Simulation summary

| Compound | Case | Functional | Remark | H_rel (298 K, separated reactants as zero) [kJ/mol] |
|---|---|---|---|---|
| the reactant complex of the gas-phase oxidative addition Rh(Me-amd)(CO)2 + HI → RhH(Me-amd)I(CO)2 | singlet; Me-amd: N,N'-dimethylacetamidinate | ωB97M-V//ωB97X-D3(BJ) | not checked against measurements | -29.4 |
| the product complex of the gas-phase ligand exchange Pt(acac)2 + SiH2I2 → Pt(acac)I + SiH2IOC(CH3)(CHC(CH3)(O)) | singlet; acac: acetylacetonate | PW6B95-D3(BJ)//ωB97X-D3(BJ) | not checked against measurements | -149.9 |
| entrance-channel complex of the gas-phase TiCl4 + GeH3 → TiCl3 + GeH3Cl abstraction | spin-1/2 state | PW6B95-D3(BJ)//ωB97X-D3(BJ) | not checked against measurements | -7.4 |
| product complex formed when Nb(N(CH3)2)5 is protonolyzed by HCl in the gas phase to Nb(N(CH3)2)4Cl and HN(CH3)2 | in the singlet electronic state | r²SCAN-D4//ωB97X-D3(BJ) | not checked against measurements | -142.1 |